Q: What does DFT-r2SCAN give for ZrMn₃B₂ (P6/mmm)?
A: The Fermi-level DOS projected onto Zr 4d orbitals (per eV per Zr atom) is 0.45, the Fermi-level DOS projected onto Mn 3d orbitals (per eV per Mn atom) is 0.59 and the Fermi-level DOS projected onto B 2p orbitals (per eV per B atom) is 0.083.

Q: What does DFT-r2SCAN give for Sr₃Cu₂In₉ (Immm)?
A: The R at λ = 450 nm is 65 %, the R at λ = 550 nm is 62 %, the R at λ = 633 nm is 61 % and the R at λ = 650 nm is 61 %.

Task: estimate the r2SCAN+rVV10 shifted to the HSE06 gap result for CeOAt (P4/nmm).
Answer: direct absorption onset at α = 1 μm⁻¹ 3.70 eV, calculated onset–gap separation (E_onset − E_gap) 0.12 eV, direct absorption onset at α = 10 μm⁻¹ 5.80 eV, absorption coefficient at 589 nm from direct transitions 0.00 per μm and ideal PCE at 0.5 μm absorber thickness (direct transitions only) 0.5 %

Task: estimate the DFT-r2SCAN result for Pd₅AuGe (P4/mmm).
Answer: DOS at the Fermi level 0.36 per eV per atom